DFT results

non-crystalline Zr0.6Ta0.4O2.2 by r²SCAN (remark: a learned potential made the glass) -> static dielectric constant 22.316
non-crystalline Sn0.53Al0.4In0.07O1.765 by r²SCAN (remark: a learned potential made the glass) -> static dielectric constant 13.033